fully H-covered Si(111) surface (one terminal H per first-layer Si), band of the twist of CH2 bonded to C and N (3 modes per cell) at the reacting site after the step Si-H* + Hf(NEtMe)4 → Si-Hf(NEtMe)3* + HNEtMe, 1.2 nm² cell by PBEsol (remark: not checked against measurements; the product may have lower forms; rough, from few k-points) -> per-cell infrared absorption intensity summed over x and y in the surface plane 17 km/mol
α-cristobalite SiO2(101) slab bearing 4.9 single silanols (≡Si-OH) per square nanometer of surface, band of the O-H stretch of weakly hydrogen-bonded OH bonded to Si (one mode per cell) at the reacting site after the step O-H* + Hf(OMe)4 → O-Hf(OMe)3* + MeOH, 1.6 nm² cell by rev-vdW-DF2 (remark: not checked against measurements; the product may have lower forms) -> IR intensity per cell with the field normal to the surface 11 km/mol